Crystal  Symmetry  Case  Theory  Remark  Result
hexagonal Sc₆CuTeSe  P6̄  -  HSE06  -  N(E) within ~0.4 eV of EF 0.707 states/eV per atom; G_VRH 50.49 GPa; VRH Young's modulus 124.3 GPa; highest Γ-point phonon frequency of the simulation cell 247.3 cm-1; VRH Poisson's ratio 0.231; polycrystalline P-wave velocity 5.514 km s⁻¹
tetragonal V₄MnIr₅  P4/mmm  -  AM05  -  N(E) within ~0.4 eV of EF 1.067 states/eV per atom; spin polarization around the Fermi energy 3.51 %
trigonal Pb₇Sn₂  P3̄1m  -  LAK  -  N(E) within ~0.4 eV of EF 0.501 states/eV per atom
orthorhombic CaYAu₂Ga₄  Amm2  substitutional Zr on the Ca site, 1 in 4  r2SCAN+SOC  -  N(E) within ~0.4 eV of EF 0.294 states/eV per atom
Ta2W2MoSi10  Fmm2  neutral Si vacancy (next to 3 Mo, 5 Si, 1 Ta and 1 W), 45-atom cell  PBEsol  -  N(E) within ~0.4 eV of EF 0.280 states/eV per atom
monoclinic Ti₄Zr₂C₅  C2/m  substitutional Na on the Zr site, 1 in 6  TM  -  N(E) within ~0.4 eV of EF 0.377 states/eV per atom
orthorhombic MgPtPdAg  Pmmm  neutral Ag vacancy, 32-atom cell  HISS  -  N(E) within ~0.4 eV of EF 0.266 states/eV per atom
monoclinic Sc₃Cu₆Ga₅  C2/m  neutral Cu vacancy (next to 5 Cu, 4 Ga and 2 Sc), 28-atom cell  SOGGA  -  N(E) within ~0.4 eV of EF 0.518 states/eV per atom
α′-Ag3In  Pm-3m  Li substituting for In, 1 in 8  HISS  -  N(E) within ~0.4 eV of EF 0.237 states/eV per atom
CuAu-type NbIr  -  substitutional Bi on the Ir site, 1 in 16  r2SCAN  -  N(E) within ~0.4 eV of EF 0.687 states/eV per atom
monoclinic tantalum triselenide  P2₁/m  -  LDA  -  N(E) within ~0.4 eV of EF 0.205 states/eV per atom
tetragonal Ta₅VSn₂  P4̄m2  -  MS1  -  N(E) within ~0.4 eV of EF 1.038 states/eV per atom
trigonal ZrPtSe₂Te₂  P3m1  -  vdW-DF-C09  -  N(E) within ~0.4 eV of EF 0.243 states/eV per atom
cubic YIn₃N₄  Pm3̄m  substitutional C on the N site (next to 6 In), 25% C  r2SCAN+rVV10  -  N(E) within ~0.4 eV of EF 0.361 states/eV per atom
Ca2Ag2Zn  C2/m  -  HSE06  -  N(E) within ~0.4 eV of EF 0.438 states/eV per atom
hexagonal W₂Ir₃Co₃  P6̄m2  substitutional Rh on the Ir site, 11.1% Rh  HSE06  -  N(E) within ~0.4 eV of EF 0.290 states/eV per atom; spin polarization around the Fermi energy -6.97 %; net magnetic moment of the simulation cell (spin only) 12.43 μB; highest spin magnetic moment among all atomic sites 1.772 μB
tetragonal Ti₅Se₄  I4/m  substitutional Bi on the Ti site (7-fold site), 6.67% Bi  r2SCAN  -  N(E) within ~0.4 eV of EF 0.680 states/eV per atom
trigonal HfTa₃V₈  P3m1  -  PBEsol  -  N(E) within ~0.4 eV of EF 1.153 states/eV per atom
L21 MnPd₂In  -  substitutional Mg on the Mn site, 1 in 8  PBEsol  -  N(E) within ~0.4 eV of EF 0.486 states/eV per atom; spin polarization around the Fermi energy -23.87 %; net magnetic moment of the simulation cell (spin only) 29.37 μB; highest spin magnetic moment among all atomic sites 3.985 μB
monoclinic Hf₅TiC₂N₄  C2/m  -  rSCAN  -  N(E) within ~0.4 eV of EF 0.272 states/eV per atom
monoclinic Y₂AlFeI₂  Cm  -  r2SCAN+D3(BJ)  -  N(E) within ~0.4 eV of EF 0.472 states/eV per atom; spin polarization around the Fermi energy -3.17 %; highest spin magnetic moment among all atomic sites 2.196 μB
cubic La₄Si₃  I4̄3d  substitutional Ca on the La site, 3.12% Ca  HSE06  -  N(E) within ~0.4 eV of EF 0.357 states/eV per atom
tetragonal LaIrRhSb₂  P4/nmm  neutral Sb vacancy (5-fold site), 30-atom cell  HSE06  -  N(E) within ~0.4 eV of EF 0.504 states/eV per atom
orthorhombic manganese ditelluride  Cmcm  neutral antisite Te on the Mn sublattice, 24-atom cell  HSE06  -  N(E) within ~0.4 eV of EF 0.260 states/eV per atom; spin polarization around the Fermi energy 15.72 %; net magnetic moment of the simulation cell (spin only) 3.366 μB; highest spin magnetic moment among all atomic sites 4.140 μB
tetragonal RuNiGe₄  I4/mcm  -  LDA  -  N(E) within ~0.4 eV of EF 0.399 states/eV per atom
YNi4In  F-43m  neutral Y vacancy, 24-atom cell  r2SCAN+rVV10  -  N(E) within ~0.4 eV of EF 0.829 states/eV per atom
monoclinic titanium monoxide  Pm  -  HSE06  -  N(E) within ~0.4 eV of EF 0.106 states/eV per atom
rhombohedral In₃AlPSb₃  R3m  substitutional Bi on the Sb site (next to 1 Al and 3 In), 16.7% Bi  r2SCAN+rVV10  -  N(E) within ~0.4 eV of EF 0.043 states/eV per atom
tetragonal Ba₂Pd₄AuSn₃  P4̄m2  substitutional Si on the Sn site (5-fold site), 16.7% Si  r2SCAN  -  N(E) within ~0.4 eV of EF 0.488 states/eV per atom
tetragonal YCo₂Si₂  I4/mmm  substitutional Fe on the Co site, 25% Fe  r2SCAN+rVV10  -  N(E) within ~0.4 eV of EF 0.473 states/eV per atom
rhombohedral SrMgNiGa  R3m  substitutional La on the Sr site, 1 in 8  r2SCAN+SOC  -  N(E) within ~0.4 eV of EF 0.624 states/eV per atom
trigonal Ba₃CaRu₂O₉  P3̄m1  substitutional Cu on the Ru site, 25% Cu  HSE06  doubtful: the cells may be in different spin or electronic states, so their differences needn't come from the stated change  N(E) within ~0.4 eV of EF 0.040 states/eV per atom